{"compound": "a single In adatom at a close-packed step of Al(100)", "method": "transition-state theory on r2SCAN+rVV10", "remark": "this method missed its lab check on barriers", "rate constant k(25 °C) per path for descent of the step by hopping [s⁻¹]": 440, "rate constant k(100 °C) per path for descent of the step by hopping [s⁻¹]": 37000, "rate constant k(250 °C) per path for descent of the step by hopping [s⁻¹]": 5.7e+06, "rate constant k(400 °C) per path for descent of the step by hopping [s⁻¹]": 9.4e+07}
{"compound": "a single Sn adatom at a B step (with a triangular microfacet) of Ti(0001)", "method": "transition-state theory on PBEsol", "remark": "the same calculation in r2SCAN+rVV10 missed its lab check on barriers; the adatom is metastable, as it's lower once it enters or rearranges the surface; a lower route may have been missed", "rate constant k(25 °C) per path for descent of the step by hopping [s⁻¹]": 6.8e-07, "rate constant k(100 °C) per path for descent of the step by hopping [s⁻¹]": 0.0030, "rate constant k(250 °C) per path for descent of the step by hopping [s⁻¹]": 44, "rate constant k(400 °C) per path for descent of the step by hopping [s⁻¹]": 8900}
{"compound": "single Zn adatom at a close-packed step on the Ta(110) surface", "method": "transition-state theory on r2SCAN+rVV10 with PBEsol's prefactor", "remark": "this method missed its lab check on barriers; the program warned about an electronic state; the slab's magnetism may be an artefact", "rate constant k(25 °C) per path for descent of the step by hopping [s⁻¹]": 14000, "rate constant k(100 °C) per path for descent of the step by hopping [s⁻¹]": 580000, "rate constant k(250 °C) per path for descent of the step by hopping [s⁻¹]": 4e+07, "rate constant k(400 °C) per path for descent of the step by hopping [s⁻¹]": 4.3e+08}
{"compound": "a single Ir adatom at an A step (with a square microfacet) of Au(111)", "method": "transition-state theory on r2SCAN+rVV10", "remark": "this method missed its lab check on barriers; the adatom is metastable, as it's lower once it enters or rearranges the surface", "rate constant k(25 °C) per path for descent of the step by hopping [s⁻¹]": 180, "rate constant k(100 °C) per path for descent of the step by hopping [s⁻¹]": 20000, "rate constant k(250 °C) per path for descent of the step by hopping [s⁻¹]": 4.3e+06, "rate constant k(400 °C) per path for descent of the step by hopping [s⁻¹]": 8.4e+07}
{"compound": "a single Fe adatom at a B step (with a triangular microfacet) of Ru(0001)", "method": "transition-state theory on r2SCAN+rVV10 with PBEsol's prefactor", "remark": "this method missed its lab check on barriers; the program warned about an electronic state; the slab's magnetism may be an artefact", "rate constant k(25 °C) per path for descent of the step by hopping [s⁻¹]": 0.11, "rate constant k(100 °C) per path for descent of the step by hopping [s⁻¹]": 52, "rate constant k(250 °C) per path for descent of the step by hopping [s⁻¹]": 61000, "rate constant k(400 °C) per path for descent of the step by hopping [s⁻¹]": 3.1e+06}
{"compound": "Ag monomer at an A step (square microfacet) on Rh(111)", "method": "transition-state theory on r2SCAN+rVV10 with PBEsol's prefactor", "remark": "this method missed its lab check on barriers; the slab's magnetism may be an artefact", "rate constant k(25 °C) per path for descent of the step by hopping [s⁻¹]": 230000, "rate constant k(100 °C) per path for descent of the step by hopping [s⁻¹]": 5.3e+06, "rate constant k(250 °C) per path for descent of the step by hopping [s⁻¹]": 1.9e+08, "rate constant k(400 °C) per path for descent of the step by hopping [s⁻¹]": 1.4e+09}